Task: estimate the transition-state theory on r2SCAN+rVV10 result for the reaction O-H* + HfCp(NMe2)3 → O-Hf(C5H5)(NMe2)2* + HNMe2 (HfCp(NMe2)3 = (cyclopentadienyl)tris(dimethylamido)hafnium) on 4H-SiC(0001), with one OH on each top Si atom (0.98 nm² cell, gas at 10 Pa) (remark: this method missed its lab check on sticking probabilities; a higher saddle may lie on the way; on the hexagonally stacked one of this polytype's two terraces).
Answer: Arrhenius activation energy of the reaction from the adsorbed state (250 °C) 0.13 eV, log10 of the prefactor of the reaction from the adsorbed state in s⁻¹ (250 °C) 11.5, log10 of the rate constant of the reaction from the adsorbed state in s⁻¹ (250 °C) 10.2 and log10 of the reaction probability per collision (250 °C) -2.6

Task: estimate the transition-state theory on rev-vdW-DF2//r2SCAN+rVV10 result for the reaction F* + Hf(NEtMe)4 → NEtMe* + HfF(NEtMe)3 (Hf(NEtMe)4 = tetrakis(ethylmethylamido)hafnium) on non-crystalline HfO2 with an areal fluorine density of 6.7 atoms nm⁻² (at a gas pressure of 10 Pa, in a 1.19 nm² simulation cell) (remark: this method missed its lab check on sticking probabilities; a higher saddle may lie on the way; crowded by its periodic images; one patch of a glass that a learned potential made; the slab has a lower form).
Answer: Arrhenius activation energy of the reaction from the adsorbed state (250 °C) 0.60 eV, log10 of the rate constant of the reaction from the adsorbed state in s⁻¹ (250 °C) 5.5, log10 of the reverse rate constant in s⁻¹ (250 °C) 8.5 and log10 of the forward rate per site in s⁻¹, ignoring the reverse reaction (250 °C) 4.0

Q: What does transition-state theory on rev-vdW-DF2//r2SCAN+rVV10 give for the reaction N-H* + HfCl4 → N-HfCl3* + HCl at a full inhibitor layer of butanethiol (bound by BuSH + NH2* → C4H9S* + NH3; 3.4 per nm²), less one molecule per cell, on dimerized Si(100)-(2×1) slab bearing one NH2 per dimer along one side of the row and one H per dimer along the other (at a gas pressure of 10 Pa, in a 1.18 nm² simulation cell) (remark: not checked against measurements; from a constrained structure, not a true saddle; with estimated vibrations)?
A: The Arrhenius activation energy of the reaction from the adsorbed state (250 °C) is 1.48 eV, the log10 of the rate constant of the reaction from the adsorbed state in s⁻¹ (250 °C) is 0.0, the log10 of the reverse rate constant in s⁻¹ (250 °C) is 10.5 and the log10 of the reaction probability per collision (250 °C) is -6.2.

Task: estimate the transition-state theory on r2SCAN+rVV10 result for the reaction O-H* + MoCl5 → O-MoCl4* + HCl at a full inhibitor layer of (dimethylamino)dimethyl(3,3,3-trifluoropropyl)silane (bound by SiMe2(C2H4CF3)(NMe2) + H* → SiC5H10F3* + C2H7N; 2.1 per nm²), less one molecule per cell, on OH-terminated amorphous SiO2 (4.1 OH nm⁻²) (at a gas pressure of 10 Pa, in a 1.45 nm² simulation cell) (remark: not checked against measurements; one patch of a glass that a learned potential made; the slab has a lower form; with estimated vibrations).
Answer: Arrhenius activation energy of the reaction from the adsorbed state (400 °C) 0.84 eV, log10 of the prefactor of the reaction from the adsorbed state in s⁻¹ (400 °C) 13.2, log10 of the rate constant of the reaction from the adsorbed state in s⁻¹ (400 °C) 6.9, log10 of the reverse rate constant in s⁻¹ (400 °C) 8.3 and log10 of the reaction probability per collision (400 °C) -4.3

Task: estimate the transition-state theory on optB88-vdW//r2SCAN+rVV10 result for the reaction C4H4N* + H2O → pyrrole + OH* at a full inhibitor layer of pyrrole (bound by pyrrole → C4H4N* + ½ H2; 4.7 per nm²) on clean (110) surface of tungsten (at a gas pressure of 10 Pa, in a 1.48 nm² simulation cell) (remark: r2SCAN+rVV10 missed its lab check on layers' densities and losses).
Answer: Arrhenius activation energy of the reaction from the adsorbed state (250 °C) 0.70 eV, log10 of the rate constant of the reaction from the adsorbed state in s⁻¹ (250 °C) 4.2, log10 of the reverse rate constant in s⁻¹ (250 °C) 0.5, Arrhenius activation energy of desorption of the gaseous product (250 °C) 1.00 eV, log10 of the rate constant of desorption of the gaseous product in s⁻¹ (250 °C) 9.7 and log10 of the reaction probability per collision (250 °C) -7.4

Q: What does transition-state theory on rev-vdW-DF2//r2SCAN+rVV10 give for the reaction Mo(CO)2(NO)* + H2 → Mo(CO)(NO)(H2)* + CO (with further changes of bonds, with the co-reactant's H-H bond parted) on hydroxylated monoclinic ZrO2(-111), with 4.5 bridging OH per nm², carrying the product of O-H* + Mo(MeCp)(CO)2(NO) → O-Mo(CO)2(NO)* + MeCpH (at a gas pressure of 10 Pa, in a 1.33 nm² simulation cell) (remark: not checked against measurements; the reference surface relaxed to a lower form)?
A: The Arrhenius activation energy of the reaction from the adsorbed state (250 °C) is 1.02 eV, the log10 of the rate constant of the reaction from the adsorbed state in s⁻¹ (250 °C) is 0.3, the log10 of the reverse rate constant in s⁻¹ (250 °C) is 12.4 and the log10 of the reaction probability per collision (250 °C) is -12.0.

Task: estimate the transition-state theory on optB88-vdW//r2SCAN+rVV10 result for the reaction MoCl5 → MoCl5* (between the inhibitors) at a full inhibitor layer of hexanethiol (bound by HexSH → C6H13S* + ½ H2; 5.9 per nm²), less one molecule per cell, on clean (110) surface of molybdenum (at a gas pressure of 10 Pa, in a 1.54 nm² simulation cell) (remark: not checked against measurements; from a constrained structure, not a true saddle; the adsorbed precursor is ionized, so this holds only at about one per cell; the inhibitors move aside, over an unknown barrier; the reference layer relaxed to a lower form; the top may be a constrained point on the way into the layer; with estimated vibrations).
Answer: Arrhenius activation energy of the reaction from the adsorbed state (400 °C) 0.72 eV and log10 of the rate constant of the reaction from the adsorbed state in s⁻¹ (400 °C) 6.8

Task: estimate the transition-state theory on rev-vdW-DF2//r2SCAN+rVV10 result for the reaction CoCp(CO)2 → Co(CO)2* + C5H5* (CoCp(CO)2 = dicarbonyl(cyclopentadienyl)cobalt) at a full inhibitor layer of aniline (bound by aniline → C6H6N* + ½ H2; 5.4 per nm²) on clean (111) surface of copper (at a gas pressure of 10 Pa, in a 1.48 nm² simulation cell) (remark: not checked against measurements; a surface atom is drawn up, over an unknown barrier; from a constrained structure, not a true saddle; its electronic state is in doubt; with estimated vibrations).
Answer: Arrhenius activation energy of the reaction from the adsorbed state (250 °C) 3.01 eV, log10 of the rate constant of the reaction from the adsorbed state in s⁻¹ (250 °C) -16.4 and log10 of the reaction probability per collision (250 °C) -31.2

Q: What does transition-state theory on ωB97M-V//r2SCAN+rVV10 give for the reaction Ru(EtCp)2 → Ru(EtCp)* + EtCp* (Ru(EtCp)2 = bis(ethylcyclopentadienyl)ruthenium) on amorphous Al2O3 with 7.2 F per nm² (1.11 nm² cell, gas at 10 Pa) (remark: r2SCAN+rVV10 missed its lab check on sticking probabilities; an unconfirmed saddle; crowded by its periodic images; one patch of a glass that a learned potential made; the saddle may be that of another motion; the slab has a lower form; with estimated vibrations)?
A: The Arrhenius activation energy of the reaction from the adsorbed state (250 °C) is 3.55 eV, the log10 of the rate constant of the reaction from the adsorbed state in s⁻¹ (250 °C) is -21.3, the log10 of the reverse rate constant in s⁻¹ (250 °C) is 8.3 and the log10 of the forward rate per site in s⁻¹, ignoring the reverse reaction (250 °C) is -23.3.

Task: estimate the transition-state theory on r2SCAN+rVV10 result for the reaction Ru(tmm)(CO)3 → RuC7H6O3* (in which the surface's O-H bond parts; Ru(tmm)(CO)3 = tricarbonyl(trimethylenemethane)ruthenium) at a full inhibitor layer of (dimethylamino)trimethylsilane (bound by SiMe3(NMe2) + H* → SiC3H9* + C2H7N; 2.8 per nm²), less one molecule per cell, on wurtzite ZnO(0001) surface hydroxylated with 5.6 OH/nm² at bridging sites (at a gas pressure of 10 Pa, in a 1.44 nm² simulation cell) (remark: not checked against measurements; the polar slab has an unscreened field; with estimated vibrations).
Answer: Arrhenius activation energy of the reaction from the adsorbed state (250 °C) 0.62 eV, log10 of the prefactor of the reaction from the adsorbed state in s⁻¹ (250 °C) 11.9, log10 of the rate constant of the reaction from the adsorbed state in s⁻¹ (250 °C) 6.0 and log10 of the forward rate per site in s⁻¹, ignoring the reverse reaction (250 °C) -0.2

Task: estimate the transition-state theory on ωB97M-V//r2SCAN+rVV10 result for the reaction [C4H10O3P]* + Ru(tmm)(CO)3 → [C4H10O3P]Ru(tmm)(CO)2* + CO (Ru(tmm)(CO)3 = tricarbonyl(trimethylenemethane)ruthenium) at a full inhibitor layer of butylphosphonic acid (bound by BuPO3H2 + OH* → PC4H10O3* + H2O; 4.7 per nm²) on OH-terminated amorphous Ta2O5 (4.7 OH nm⁻²) (at a gas pressure of 10 Pa, in a 1.27 nm² simulation cell) (remark: not checked against measurements; a higher saddle may lie on the way; from a constrained structure, not a true saddle; one patch of a glass that a learned potential made; the slab has a lower form; with estimated vibrations).
Answer: Arrhenius activation energy of the reaction from the adsorbed state (250 °C) 2.47 eV, log10 of the rate constant of the reaction from the adsorbed state in s⁻¹ (250 °C) -11.1, log10 of the reverse rate constant in s⁻¹ (250 °C) 9.9 and log10 of the reaction probability per collision (250 °C) -23.7

Task: estimate the transition-state theory on rev-vdW-DF2//r2SCAN+rVV10 result for the reaction HfCl4 → HfCl3* + Cl* at a full inhibitor layer of (dimethylamino)trimethylsilane (bound by SiMe3(NMe2) → SiC5H14N* + ½ H2; 2.2 per nm²), less one molecule per cell, on clean (10-10) surface of ruthenium (at a gas pressure of 10 Pa, in a 0.92 nm² simulation cell) (remark: not checked against measurements; its electronic state is in doubt; r2SCAN+rVV10's magnetism here may be an artefact; with estimated vibrations).
Answer: Arrhenius activation energy of the reaction from the adsorbed state (250 °C) 0.25 eV, log10 of the rate constant of the reaction from the adsorbed state in s⁻¹ (250 °C) 10.7, log10 of the reverse rate constant in s⁻¹ (250 °C) 10.0 and log10 of the forward rate per site in s⁻¹, ignoring the reverse reaction (250 °C) 4.1

Q: What does transition-state theory on r2SCAN+rVV10 give for the reaction N-H* + Ru(EtCp)2 → N-Ru(EtCp)* + EtCpH (Ru(EtCp)2 = bis(ethylcyclopentadienyl)ruthenium) at a full inhibitor layer of (3-aminopropyl)triethoxysilane (bound by APTES → SiC9H22NO3* + H*; 1.7 per nm²) on amorphous Si3N4 film surface with NH2 and NH site densities of 4.3 and 4.3 nm⁻², respectively (at a gas pressure of 10 Pa, in a 1.16 nm² simulation cell) (remark: not checked against measurements; an unconfirmed saddle; its edge-sharing tetrahedra may be unusually reactive; one patch of a glass that a learned potential made; the reference layer relaxed to a lower form; the slab has a lower form; with estimated vibrations)?
A: The Arrhenius activation energy of the reaction from the adsorbed state (250 °C) is 2.73 eV, the log10 of the prefactor of the reaction from the adsorbed state in s⁻¹ (250 °C) is 12.9, the log10 of the rate constant of the reaction from the adsorbed state in s⁻¹ (250 °C) is -13.3, the log10 of the reverse rate constant in s⁻¹ (250 °C) is 11.1 and the log10 of the reaction probability per collision (250 °C) is -23.9.

Q: What does transition-state theory on optB88-vdW//r2SCAN+rVV10 give for the reaction MoCl5 → MoCl4* + Cl* at a full inhibitor layer of pyridine (bound by pyridine → C5H4N* + ½ H2; 5.2 per nm²) on bare cubic TaN(100), distorted (at a gas pressure of 10 Pa, in a 1.54 nm² simulation cell) (remark: not checked against measurements; each molecule is taken to wait as the bound ion; from a constrained structure, not a true saddle; its electronic state is in doubt; the adsorbed precursor is ionized, so this holds only at about one per cell; the ideal slab's distortion is peculiar to this cell; the reference layer relaxed to a lower form; with estimated vibrations)?
A: The Arrhenius activation energy of the reaction from the adsorbed state (400 °C) is 1.22 eV, the log10 of the rate constant of the reaction from the adsorbed state in s⁻¹ (400 °C) is 1.3 and the log10 of the forward rate per site in s⁻¹, ignoring the reverse reaction (400 °C) is 1.3.

Q: What does transition-state theory on r2SCAN+rVV10 give for the reaction MoCl5 → MoCl4* + Cl* at a full inhibitor layer of butylphosphonic acid (bound by BuPO3H2 → PC4H10O3* + ½ H2; 5.4 per nm²) on bare Co(0001) (1.47 nm² cell, gas at 10 Pa) (remark: not checked against measurements; a surface atom is drawn up, over an unknown barrier; an upper limit; from a constrained structure, not a true saddle; the adsorbed precursor is ionized, so this holds only at about one per cell; the true top may be higher; with estimated vibrations)?
A: The Arrhenius activation energy of the reaction from the adsorbed state (400 °C) is 3.13 eV, the log10 of the prefactor of the reaction from the adsorbed state in s⁻¹ (400 °C) is 12.1 and the log10 of the rate constant of the reaction from the adsorbed state in s⁻¹ (400 °C) is -11.3.

Q: What does transition-state theory on r2SCAN+rVV10 give for the reaction Ru(tmm)(CO)3 → C7H5O3Ru* + H* (by C-H scission; Ru(tmm)(CO)3 = tricarbonyl(trimethylenemethane)ruthenium) at a full inhibitor layer of butanal (bound by butanal → C4H7O* + ½ H2; 5.4 per nm²) on bare Pt(111) (1.67 nm² cell, gas at 10 Pa) (remark: not checked against measurements; a higher saddle may lie on the way; an unconfirmed saddle; the inhibitors move aside, over an unknown barrier; the reference layer relaxed to a lower form; with estimated vibrations)?
A: The Arrhenius activation energy of the reaction from the adsorbed state (250 °C) is 2.92 eV, the log10 of the prefactor of the reaction from the adsorbed state in s⁻¹ (250 °C) is 11.8, the log10 of the rate constant of the reaction from the adsorbed state in s⁻¹ (250 °C) is -16.4, the log10 of the reverse rate constant in s⁻¹ (250 °C) is 5.3 and the log10 of the reaction probability per collision (250 °C) is -31.3.

Q: What does transition-state theory on optB88-vdW//r2SCAN+rVV10 give for the reaction Ru(dmpd)* + H2 → RuH* + Hdmpd on amorphous WO3 with 4.1 OH per nm² (a model of tungsten's native oxide), carrying the product of O-H* + Ru(dmpd)2 → O-Ru(dmpd)* + Hdmpd (at a gas pressure of 10 Pa, in a 1.46 nm² simulation cell) (remark: not checked against measurements; one patch of a glass that a learned potential made; the precursor's own reaction is doubtful)?
A: The Arrhenius activation energy of the reaction from the adsorbed state (250 °C) is 0.34 eV, the log10 of the rate constant of the reaction from the adsorbed state in s⁻¹ (250 °C) is 9.5, the log10 of the reverse rate constant in s⁻¹ (250 °C) is 11.8 and the log10 of the forward rate per site in s⁻¹, ignoring the reverse reaction (250 °C) is 2.0.

Q: What does transition-state theory on r2SCAN+rVV10 give for the reaction Ru(dmpd)* + H2 → RuH* + Hdmpd on Cu2O(100) with 5.6 bridging OH per nm² (a model of copper's native oxide), carrying the product of O-H* + Ru(dmpd)2 → O-Ru(dmpd)* + Hdmpd (at a gas pressure of 10 Pa, in a 1.43 nm² simulation cell) (remark: not checked against measurements; a bond of the adsorbed molecule is much longer than in the gas; a spin crossing wasn't calculated; the precursor's own reaction is doubtful; the reference surface relaxed to a lower form)?
A: The Arrhenius activation energy of the reaction from the adsorbed state (250 °C) is 0.15 eV, the log10 of the prefactor of the reaction from the adsorbed state in s⁻¹ (250 °C) is 13.3, the log10 of the rate constant of the reaction from the adsorbed state in s⁻¹ (250 °C) is 11.9 and the log10 of the forward rate per site in s⁻¹, ignoring the reverse reaction (250 °C) is 2.9.

Task: estimate the transition-state theory on optB88-vdW//r2SCAN+rVV10 result for the reaction C2H5* + H2 → C2H6 + H* at a full inhibitor layer of iodoethane (bound by EtI → C2H5* + I*; 1.7 per nm²) on TiN(100) (clean surface) (at a gas pressure of 10 Pa, in a 1.78 nm² simulation cell) (remark: r2SCAN+rVV10 missed its lab check on layers' densities and losses).
Answer: Arrhenius activation energy of the reaction from the adsorbed state (250 °C) 0.69 eV, log10 of the rate constant of the reaction from the adsorbed state in s⁻¹ (250 °C) 5.3, log10 of the reverse rate constant in s⁻¹ (250 °C) 3.1, Arrhenius activation energy of desorption of the gaseous product (250 °C) 0.46 eV, log10 of the rate constant of desorption of the gaseous product in s⁻¹ (250 °C) 11.0 and log10 of the reaction probability per collision (250 °C) -8.2

Q: What does transition-state theory on r2SCAN+rVV10 give for the reaction HfCl4 → HfCl3* + Cl* at a full inhibitor layer of (dimethylamino)trimethylsilane (bound by SiMe3(NMe2) → SiC5H14N* + ½ H2; 2.0 per nm²), less one molecule per cell, on bare W2N(001) (tetragonal, β-Mo2N-type) (at a gas pressure of 10 Pa, in a 1.46 nm² simulation cell) (remark: not checked against measurements; its electronic state is in doubt; the slab has a lower form; with estimated vibrations)?
A: The Arrhenius activation energy of the reaction from the adsorbed state (250 °C) is 0.38 eV, the log10 of the prefactor of the reaction from the adsorbed state in s⁻¹ (250 °C) is 13.1, the log10 of the rate constant of the reaction from the adsorbed state in s⁻¹ (250 °C) is 9.5, the log10 of the reverse rate constant in s⁻¹ (250 °C) is 11.7 and the log10 of the forward rate per site in s⁻¹, ignoring the reverse reaction (250 °C) is 4.1.

Task: estimate the transition-state theory on optB88-vdW//r2SCAN+rVV10 result for the reaction Si(nPr)(OMe)3 → C6H15O3Si* + H* (by C-H scission; Si(nPr)(OMe)3 = trimethoxy(propyl)silane) on clean C54-TiSi2(001) (at a gas pressure of 10 Pa, in a 1.57 nm² simulation cell) (remark: r2SCAN+rVV10 missed its lab check on sticking probabilities; a lower, reacted state exists; includes a rearrangement of the surface; the slab has a lower form).
Answer: Arrhenius activation energy of the reaction from the adsorbed state (250 °C) 1.04 eV and log10 of the rate constant of the reaction from the adsorbed state in s⁻¹ (250 °C) 3.2